Hf1 S3 Sn1 Te1 in P3m1, no. 156, P-for-S substitution (site 1 of 3), 1 in 12 by HSE06+D3(BJ) => density of electronic states g(E) within roughly 0.4 eV on either side of the Fermi level 0.194 states/eV per atom
CsCl-type cobalt monosilicide by LDA => density of electronic states g(E) within roughly 0.4 eV on either side of the Fermi level 0.857 states/eV per atom, spin polarization near EF -6.98 %, largest local magnetic moment (spin contribution) 0.155 μ_B
Bi1 Pu4 Sb3 in Pm-3m, no. 221 by LDA => density of electronic states g(E) within roughly 0.4 eV on either side of the Fermi level 3.741 states/eV per atom, spin polarization near EF 94.33 %, largest local magnetic moment (spin contribution) 4.808 μ_B, enthalpy of mixing ΔH_mix from the Fm-3m end members PuBi and PuSb 5.085 meV/atom
Mo1 Pt2 Si3 in Pmc21, no. 26, neutral antisite Pt on the Si sublattice (next to 2 Mo, 4 Pt and 2 Si), 24-atom cell by HSE06 => density of electronic states g(E) within roughly 0.4 eV on either side of the Fermi level 0.283 states/eV per atom
alpha-titanium in P63/mmc, no. 194, substitutional As impurity, 1 in 36 by HSE06 => density of electronic states g(E) within roughly 0.4 eV on either side of the Fermi level 0.695 states/eV per atom
Pt3Al in P4/mbm by r2SCAN+D3(BJ)-ATM => density of electronic states g(E) within roughly 0.4 eV on either side of the Fermi level 0.502 states/eV per atom
Ag2 Ba4 Mg1 in P63/mmc, no. 194 by r2SCAN+SOC => density of electronic states g(E) within roughly 0.4 eV on either side of the Fermi level 0.913 states/eV per atom
La2 Sc1 Te6 Y3 in P-1, no. 2, neutral antisite La on the Y sublattice (site 1 of 2), 36-atom cell by HSE06 => density of electronic states g(E) within roughly 0.4 eV on either side of the Fermi level 0.549 states/eV per atom